Computed values

| Crystal | Symmetry | Case | Method | Remark | Result |
|---|---|---|---|---|---|
| O in-diffusion saddle point for the Al termination of Al3Ti(110) | - | the most weakly bound atom of an adsorbed layer of 10.0 O atoms/nm² (7 per cell), with the others left on the surface, between its most stable site up to 2.15 Å deep and that 2.15 to 5 Å deep | rev-vdW-DF2 | the layer reconstructs the surface, and other reconstructions may be lower | maximum host-atom displacement induced by all O atoms in the cell 0.49 Å; energy cost of the host-lattice distortion caused by all O atoms in the cell together 1.64 eV |
| self-trapped holes (a peroxide at charge +2) in amorphous In-Ga-Zn oxide (In:Ga:Zn = 10:1:1) | - | on atoms within a few Å of an O site at the top of the valence band, originally bonded to Ga at 1.90 Å, Zn at 2.07 Å, In at 2.20 Å, In at 2.27 Å, Fermi level at the conduction band minimum, against the perfect film | HSE | a learned potential made the glass; not checked against measurements, and a related check on crystals missed; a single hole may be bound too weakly; one site in one model | defect formation energy, q = +1 1.42 eV |
| unsupported (101) nanosheet comprising 8 cationic layers of orthorhombic Pca21-HfO2 | - | polar direction c, 36 Å² surface cell with 1 H⁺ attached to the negative face and 1 F⁻ to the positive face | r²SCAN+rVV10 | not checked against measurements | separation of cation layers 7 and 8 (layer 1 at the face with positive polarization charge) 1.615 Å |
| aqueous cleavage of the Si-O bond of C6H18O3Si3 (SMILES C[Si]1(C)O[Si](C)(C)[O:2][Si:1](C)(C)O1, between its mapped atoms) by OH⁻ | - | 3 additional explicit H₂O, etchant at 1 mol L⁻¹, associative reaction path | PBE0-D3(BJ)/SMD//B3LYP-D4 | this method missed its lab check | Δ‡G at 25 °C (greatest increase from the reactants or any preceding local minimum) 74.0 kJ mol⁻¹; lg(k/s⁻¹) per bond from Eyring theory at 25 °C and c(etchant) = 1 mol/L -0.2 |
| tetragonal dimolybdenum nitride | - | - | GGA-PBEsol | not checked against measurements; the phonons aren't converged; the lattice has imaginary phonons at 295 K in one or more functionals | (ρ₀λ)_a, constant mean free path 7.45 ×10⁻¹⁶ Ω m²; ρλ along the c axis at constant λ 8.33 ×10⁻¹⁶ Ω m²; (ρ₀λ)_avg, average over transport directions, constant mean free path 7.72 ×10⁻¹⁶ Ω m² |
| HfN (hafnium mononitride) | Fm-3m | sulfur atoms randomly occupying nitrogen lattice sites, 2.9 defects per 100 lattice sites, i.e. 6% of the N sublattice, static lattice, directionally averaged | LDA + Kubo-Greenwood on PBEsol geometries | not checked against measurements | ρ_0 8.8 uOhm cm; specific residual resistivity of the defects ρ_0/c 3.1 μΩ cm per % of sites |
| polar orthorhombic Hf0.5Zr0.5O2 (space group 29) with cation-site La at 6.25% and compensating O vacancies on 1.56% of the O sublattice | - | (001) film with ε_xx = ε_yy = -2% in the film plane, one Hf15Zr15La2O63 SQS supercell, homogeneous reversal, former spacer layers carrying the polarization afterwards and former polar layers acting as spacers | r²SCAN+rVV10 | this method missed its lab check; real films switch at far lower fields | intrinsic coercive field for forward switching, from the steepest slope of the energy path 11.4 MV/cm; E_c (intrinsic, max. path slope, backward) 4.1 MV/cm |
| Na2Si2O5 in the amorphous state | - | reaction Si-O + H2O → Si-OH + H-O of one molecule with one Si-O bond, scission of one typical 1.63 Å bond, first shell of attacked Si: 4 O, of departing O: 2 Si + 1 Na, O-centered angles involving this bond 117° and 122° | transition-state theory on r²SCAN+rVV10 | not checked against measurements; a learned potential made the glass; other bonds change too; the highest of 2 saddles; includes the molecule's move from another atom, where it may react more easily; rough, as the saddle's unstable mode wasn't resolved; a higher saddle may lie on the way; no tunnelling or back reaction | log10 of the frequency factor in s⁻¹ at 25 °C, zero-point term included 12.8; log10 of the frequency factor in s⁻¹ at 400 °C, zero-point term included 12.5; log10 of the frequency factor in s⁻¹ at 900 °C, zero-point term included 12.4 |
| a-In–Ga–Zn–O with cation ratio In:Ga:Zn = 1:3:2 | - | Zn atom (bonded to 5 O; 3.80 Å from the defect) at interstitial H (charge +1; as a hydroxyl; nearest metals Zn at 2.4 Å, Zn at 2.5 Å, In at 2.6 Å, Zn at 2.7 Å and Zn at 3.0 Å) | r²SCAN | such values missed their lab check; a learned potential made the glass | ⁶⁷Zn NMR quadrupolar coupling parameter C_Q 20.7 MHz; electric field gradient asymmetry parameter 0.80 |
| tetragonal (P42/nmc) ZrO2 with Ga on 6.25% of the cation sites and compensating vacancies on 1.56% of the O sites | - | clamped to the polar phase's (001) plane at -1% biaxial strain, in its own lowest orientation, one quasi-random Zr30Ga2O63 cell | r²SCAN+rVV10 | this method missed its lab check | average clamped static dielectric constant 38.2; zero-frequency out-of-plane permittivity, strain-clamped, with in-plane fourfold axis 49.4; minimum principal value of the static relative permittivity tensor at fixed strain 18.8; middle principal static relative permittivity at fixed strain 46.2; maximum principal value of the clamped static dielectric tensor (constant strain) 49.4 |
| Zr at the bcc Mo Σ9 (114)[1-10] symmetric tilt GB | - | on a Mo site at a distance of 2.6 Å from the grain boundary plane, 1 solute atom per 0.84 nm² of boundary | r²SCAN | this method missed its lab check | impurity segregation energy with respect to the substitutional position in bulk Mo (negative = attractive) -0.08 eV |
| InGaZnO4 (amorphous, quench rate = 3 K/ps) | - | O atom (bonded to 4 In; 2.64 Å from the defect) at interstitial H (charge -1; as H on metal; nearest metals In at 1.8 Å, Ga at 2.1 Å, Ga at 2.6 Å, Ga at 2.8 Å and Ga at 2.8 Å) | HSE06 on r²SCAN geometries | such values missed their lab check; a learned potential made the glass; usually not the lowest form at this charge; includes a lasting rearrangement of the glass | ¹⁷O C_Q 3.44 MHz |
| free-standing (110) slab of tetragonal (P42/nmc) Hf0.5Zr0.5O2 with 6 cation layers | - | indexed using lattice parameters 3.6, 3.6 and 5.2 Å, alternating planes of hafnium and zirconium, uptake of 2 HCl per 26 Å² cell on each face | HSE06 on r²SCAN+rVV10 geometries | not checked against measurements; it may have no barrier to the lower form; sensitive to the arrangement of H; only metastable; the k-mesh can miss a band edge | mean ionization potential (IP) of the top and bottom surfaces 8.71 eV; electron affinity E_vac − E_C (avg. of both sides) 3.73 eV; calculated band-gap energy (counting any surface states) 4.98 eV |
| Nb (niobium metal) | Im-3m | isolated [111] nanowire with a diameter of 0.57 nm, made, 4 atoms in one repeat length | PBEsol on rescaled r²SCAN geometries | this method missed its lab check on elements' work functions | work function 3.85 eV |
| a-SiO2 slab with 4.1 surface OH per nm² | - | (cyclopentadienyl)tris(dimethylamido)hafnium adsorbed on a full inhibitor layer of butyl(dimethylamino)dimethylsilane (bound by SiMe2(nBu)(NMe2) + H* → SiC6H15* + C2H7N; 2.1 per nm²), less one molecule per cell,, cell footprint 1.45 nm² | transition-state theory on rev-vdW-DF2//r²SCAN+rVV10 | not checked against measurements; one patch of a glass that a learned potential made; the slab has a lower form; with estimated vibrations | Arrhenius E_des for intact molecular desorption at 250 °C 0.84 eV; lg(k_des/s⁻¹), molecular desorption, T = 150 °C 9.1; lg(k_des/s⁻¹), molecular desorption, T = 250 °C 11.0; lg(k_des/s⁻¹), molecular desorption, T = 350 °C 12.3 |
| gas-phase dissociative ionization e⁻ + P(iPr)Cl2 → PCl2⁺ + iPr + 2 e⁻ | - | - | B2GP-PLYP-D3(BJ)//ωB97X-D3(BJ) | not checked against measurements | 0 K thermochemical limit for the reaction 11.36 eV |
| zinc-blende GaAs | F-43m | Ni on Ga's site, net spin 3 μB at charge 0 and 2 μB at charge -1 | r²SCAN | such barriers missed their lab check, and real ones can be far lower | nonradiative electron capture barrier in the Marcus approximation, charge state 0 before capture 0.72 eV; E_b,p (classical, CC diagram, q = -1 before capture) 0.05 eV; Marcus barrier for hole capture in charge state -1 0.04 eV |
| gaseous SnHI2 | - | name: hydridodiiodotin | ωB97X-D3(BJ) | - | Sn–H separation 1.723 Å; distance from central Sn to ligand I 2.645 Å; H-Sn-I bond angle 107 °; angle subtended at Sn by two I atoms 108 ° |
| borosilicate glass (BSG) with 4 B atoms per 15 Si atoms (Si30B8O72 cell) | - | reaction Si-O + H2O → Si-OH + H-O of one molecule with one Si-O bond, for one representative 1.63 Å Si–O bond, attacked Si coordinated by 4 O, leaving O by 2 Si, Si–O–Si angle 124° | r²SCAN+rVV10 | this method missed its lab check on reaction energies; the glass is a bond-switching model | reaction energy ΔE referenced to the isolated molecule and the bare glass, negative if favorable 0.25 eV |
| AlMe3 adsorbed on AlN(0001), with three F for every four top Al atoms | - | undissociated, 1.00 molecules/nm² | RPBE-D3//r²SCAN+rVV10 | not checked against measurements; the slab has an unscreened polarization field; counts from the monomer, though the vapour can be largely dimers; a bond of the surface opens | E_slab+ads − E_slab − E_ads,free -2.95 eV |
| gaseous Cr(PF3)⁺ | - | sextet, cation of: (trifluorophosphine)chromium | ωB97X-D3(BJ) | - | zero-point vibrational energy 0.280 eV; lowest harmonic vibrational frequency 117 cm⁻¹; ω_max (harmonic) 985 cm⁻¹ |
| Si(nPr)(OMe)3 adsorbed on bare Cu(111) | - | undissociated, 0.67 molecules/nm² | vdW-DF2 | the same calculation in r2SCAN+rVV10 missed its lab check | E_slab+ads − E_slab − E_ads,free -0.73 eV |
| the aqueous reaction CH3C(O)OOH + GeH2(OH)(SiH3) → CH3COOH + GeH2(OH)(OSiH3) | - | undissociated molecules at 1 mol/L in pure water, no explicit solvent | LC-ωPBE-D3(BJ)/SMD//B3LYP-D4 | checked against only a few measurements | ΔG_rxn at 25 °C -448.9 kJ mol⁻¹ |
| substitutional Ge on the S site in freestanding 1T-HfS2 monolayer | - | - | r²SCAN+rVV10 | a lower bound, as the guest's own compounds aren't counted; not checked against measurements | defect formation energy in the neutral charge state, Hf-rich limit, bulk diamond-cubic Ge as the Ge reservoir 2.16 eV; defect formation energy in the neutral charge state, S-rich limit, bulk diamond-cubic Ge as the Ge reservoir 4.77 eV |